1. CdLiO4V (space group Cmcm, #63): r2SCAN+U (on a learned potential's structures, which DFT didn't relax again where its forces were small, with any size correction from that potential's own relaxations) diffusion barrier of interstitial copper along the most favourable path 0.23 eV
2. Ba3O5Si (space group I4/mcm, #140): r2SCAN (on a learned potential's structures, which DFT didn't relax again where its forces were small, with any size correction from that potential's own relaxations) diffusion barrier of interstitial copper along the most favourable path 0.969 eV
3. monoclinic LaNbO4, ion: Cu, by: interstitial, directions: 1: r2SCAN (on a learned potential's structures, which DFT didn't relax again where its forces were small, with any size correction from that potential's own relaxations) diffusion barrier of interstitial copper along the most favourable path 0.373 eV
4. Gd4N2S3 (space group C2/m, #12): r2SCAN (on a learned potential's structures, which DFT didn't relax again where its forces were small, with any size correction from that potential's own relaxations) diffusion barrier of interstitial copper along the most favourable path 1.092 eV
5. rutile GeO2 (space group P42/mnm): r2SCAN (on a learned potential's structures, which DFT didn't relax again where its forces were small, with any size correction from that potential's own relaxations) diffusion barrier of interstitial copper along the most favourable path 0.073 eV
6. C2TaTi2 (space group C2/c, #15), ion: Cu, by: interstitial, directions: 1: r2SCAN (on a learned potential's structures, which DFT didn't relax again where its forces were small, with any size correction from that potential's own relaxations) diffusion barrier of interstitial copper along the most favourable path 1.21 eV
7. Zn2Mo3O8 (space group P63mc): r2SCAN+U (on a learned potential's structures, which DFT didn't relax again where its forces were small, with any size correction from that potential's own relaxations) diffusion barrier of interstitial copper along the most favourable path 0.983 eV
8. AlCa3FeO12SiZr2 (space group I-42d, #122): r2SCAN+U (on a learned potential's structures, which DFT didn't relax again where its forces were small, with any size correction from that potential's own relaxations) (remark: here with no correction for the supercell's size) diffusion barrier of interstitial copper along the most favourable path 0.727 eV
9. LiTaO2 (space group P63/mmc), ion: Cu, by: interstitial, directions: 1: r2SCAN (on a learned potential's structures, which DFT didn't relax again where its forces were small, with any size correction from that potential's own relaxations) diffusion barrier of interstitial copper along the most favourable path 0.101 eV
10. α-cristobalite SiO2 (space group P41212): r2SCAN (on a learned potential's structures, which DFT didn't relax again where its forces were small, with any size correction from that potential's own relaxations) (remark: here with no correction for the supercell's size) diffusion barrier of interstitial copper along the most favourable path 0.139 eV
11. CN2Zn (space group I-42d, #122): r2SCAN (on a learned potential's structures, which DFT didn't relax again where its forces were small, with any size correction from that potential's own relaxations) diffusion barrier of interstitial copper along the most favourable path 0.683 eV
12. CaO3Sn (space group Pnma, #62): r2SCAN (on a learned potential's structures, which DFT didn't relax again where its forces were small, with any size correction from that potential's own relaxations) diffusion barrier of interstitial copper along the most favourable path 0.555 eV
13. Ba3GeO5 (space group I4/mcm, #140): r2SCAN (on a learned potential's structures, which DFT didn't relax again where its forces were small, with any size correction from that potential's own relaxations) (remark: here with no correction for the supercell's size) diffusion barrier of interstitial copper along the most favourable path 0.61 eV
14. SmTaO4 (space group P2/c): r2SCAN (on a learned potential's structures, which DFT didn't relax again where its forces were small, with any size correction from that potential's own relaxations) diffusion barrier of interstitial copper along the most favourable path 0.339 eV
15. O4VY (space group I4_1/amd, #141): r2SCAN (on a learned potential's structures, which DFT didn't relax again where its forces were small, with any size correction from that potential's own relaxations) diffusion barrier of interstitial copper along the most favourable path 0.077 eV
16. natroxalate (C2Na2O4): r2SCAN+rVV10 (on a learned potential's structures, which DFT didn't relax again where its forces were small, with any size correction from that potential's own relaxations) diffusion barrier of interstitial copper along the most favourable path 0.497 eV